1. hcp Re (P63/mmc): r2SCAN+SOC (remark: doubtful) average band velocity magnitude at EF 4.721 10⁵ m/s
2. CdGe2Li2Si (R3m), Zn_Li center (site 2 of 2), site fraction 1/8: DFT-PBE lattice constant a 4.378 Å, unit-cell parameter c 21.21 Å, average distance from the dopant site to its 10 nearest neighbors 2.954 Å, atomic volume change ΔΩ/Ω0 1.258 %
3. NZr2 (P42/mnm): DFT-PBEsol lattice constant a 5.368 Å, unit-cell parameter c 3.274 Å, D_calc 6.917 g/cc, nearest-neighbor distance averaged over all atoms 2.249 Å, minimum interatomic distance 2.249 Å
4. ZrTiC2 (R-3m), neutral Ti-on-Zr antisite, 28-atom cell, from the pure elements: SevenNet-0 (machine-learned potential) formation energy -0.1 eV
5. AuCo2Sn (P-6m2), Pd_Au center, x_Pd = 25%: DFT-PBEsol lattice constant a 3.969 Å, unit-cell parameter c 4.662 Å, average distance from the dopant site to its 6 nearest neighbors 2.558 Å, atomic volume change ΔΩ/Ω0 -1.012 %
6. rutile O2Os(001) slab, 11.2 Å thick layer: DFT (LDA) DOS near EF (about ±0.2 eV) 0.404 states/eV per atom
7. AlB8GaLu2 (Amm2): DFT (LDA) (remark: doubtful) DOS near EF (about ±0.4 eV) 0.124 states/eV per atom
8. Mg2CdZnS4 (P3m1), (11-20) surface, 10.1 Å film: RPBE computed Eg 2.7 eV
9. CdIn3(0001) slab (P63/mmc), 8.1 Å thick layer: DFT-PBE nearest-neighbor distance averaged over all atoms 3.325 Å, extent of the slab's atomic coordinates along the surface normal 5.482 Å, minimum interatomic distance 3.295 Å
10. MgHgS2 (R3m), neutral S vacancy (next to 3 Hg and 1 Mg), 28-atom cell, from the pure elements: MACE-MPA-0+D3(BJ) (machine-learned potential) formation energy 1.8 eV
11. hcp Al(10-10) slab (P63/mmc), 4.9 Å thick layer: PET-OMat-S (machine-learned potential) γ_surf 0.7 J m-2 [lab value: Al (fcc, Fm-3m): mean surface energy 1.169 J/m² (polycrystal, ultrasonic measurement)]
12. ordered Sn0.5Ge0.5 (P3m1): LAK computed ε(lowest unoccupied) − ε(highest occupied) 0.000 eV